DFT results

| crystal | symmetry | case | functional | remark | result |
|---|---|---|---|---|---|
| Ba2Cd (110) | I4/mmm | 14.8 Å film | r2SCAN meta-GGA | - | surface energy 0.39 J/m² |
| CdHg3Te4 | R3m | neutral H(i), 32-atom cell | r2SCAN meta-GGA | - | largest shift of a host atom 0.789 Å |
| FeCoNiGa | I-4m2 | - | PBEsol+DMFT | - | largest lasting moment of a d shell in the paramagnet 2.334 μB; largest instantaneous moment of a d shell 2.604 μB |
| Nb2WCN2 | P-6m2 | - | HSE06 hybrid DFT | - | density of states within about 0.2 eV of the Fermi level 0.159 states/eV per atom |
| RbCrF6 | R-3 | - | r2SCAN meta-GGA | - | net moment 0.12 μB per atom |
| Rb2KNaCu2As2 | Pm | - | PET-OMat-S (machine-learned potential) | - | transverse speed of sound in a polycrystal 1.429 km/s; elastic Debye temperature 154.9 K |
| ZrTaIr2 | P4/mmm | - | DFT (PBEsol) | - | bulk modulus 236 GPa |
| PtTe2 | P-3m1 | Zr(Pt), 1 in 9 | PET-MAD-S 1.6 (machine-learned potential) | doubtful: it relaxed to a cell whose proportions differ from the given one's by over 8% | substitution energy -0.72 eV |
| MgTaGe | - | film with its surfaces parallel to the (001) planes, about 14 Å thick (on the ordered crystal's own axes), with In for the outermost Mg | SOGGA | - | calculated band gap 0.00 eV |
| Ag2CuAsO4 | P1 | Hg(Ag) (8-fold site), 1 in 10 | r2SCAN+D3(BJ) | - | substitution energy -0.15 eV |
| Pt3Ni | P-6m2 | neutral Va(Pt) (next to 3 Ni and 9 Pt), 36-atom cell | DFT (PBEsol) | doubtful | net spin moment of the cell 13.92 μB |
| La2YIn3Te6 | C2/m | neutral Va(In) (site 1 of 2), 36-atom cell | HSE06 hybrid DFT | - | calculated widest gap near the Fermi level 0.750 eV; calculated gap between filled and empty levels 0.000 eV |
| B2 YAl | - | - | DFT-LDA | - | density of states within about 0.4 eV of the Fermi level 0.440 states/eV per atom |
| LaZnPO (101) | P4/nmm | 10.9 Å film | AM05 | - | ionization potential 2.67 eV |
| LuCuAs2 | P4/nmm | Co(Cu), 1 in 8 | DFT (PBEsol) | - | substitution energy 0.48 eV |
| Rb2TiBr4Cl2 | I4/mmm | - | rSCAN | - | calculated band gap 1.82 eV |
| Co3Pt5 | P4/mmm | - | MEAM (force field) | - | elastic constant C44 116.3 GPa; Poisson's ratio (Hill average) 0.350; longitudinal speed of sound in a polycrystal 4.506 km/s; transverse speed of sound in a polycrystal 2.166 km/s; elastic Debye temperature 301.5 K |
| Sc2Rh6B | Fm-3m | neutral B(i), 36-atom cell | r2SCAN+SOC | - | density of states within about 0.4 eV of the Fermi level 0.648 states/eV per atom |
| NiAu2Sb6 | P-31m | neutral Xe(i), 27-atom cell, from the pure elements | PET-OMat-S (machine-learned potential) | - | defect formation energy 2.81 eV |
| BaCu3S3 | R-3 | P(S), 1 in 12 | DFT (PBEsol) | - | substitution energy 1.30 eV |
| TlTaSe3 (010) | Pnma | 3.6 Å film | r2SCAN meta-GGA | - | calculated smallest direct gap 1.214 eV |
| Ni2Cu3Al3 | P-62m | - | DFT (PBEsol) | - | density of states within about 0.4 eV of the Fermi level 0.296 states/eV per atom |
| LiBeAs | P6_3mc | - | DFT (PBEsol) | - | elastic Debye temperature 565.0 K |
| VCo3Ni2 | C2/m | - | MS1 | doubtful: it includes the strain energy of another functional's geometry | energy of formation -0.15 eV per atom |
| portlandite (CaH2O2) | - | neutral Va(Ca), 45-atom cell | r2SCAN+D3(BJ) | - | net spin moment of the cell 2 μB |
| YLuO3 | Cm | Ba(Lu) (site 2 of 3), 1 in 6 | AK13 | - | net spin moment of the cell 0.999 μB; largest spin moment on one atom 0.467 μB |
| Sc4Ga3Si | Pmm2 | Ge(Si), 1 in 4 | DFT (PBEsol) | - | substitution energy -0.11 eV |
| Mn2Rh3Sb | P-3m1 | (10-10) surface, 11.3 Å film | DFT (PBEsol) | - | work function 4.27 eV |
| MnFe4PtNi2 | Cm | - | DFT (PBEsol) | - | lattice constant a 16.99 Å; lattice constant b 2.725 Å; lattice constant c 4.227 Å; density 10.31 g/cm³; mean distance to the nearest neighbour 2.424 Å; β of the conventional cell 103.5 ° |
| Ge9C | - | (010) film, about 8 Å thick, with Si for the outermost Ge | r2SCAN meta-GGA | - | ionization potential 4.82 eV |
| Ni2Cu (001) | I4_1/amd | 10.5 Å film | PBEsol+DMFT | - | calculated band gap 0.00 eV |
| ZrSSe | Pmn2_1 | isolated sheet, 1 layer | rVV10 | - | mean electron mass 0.71 electron masses |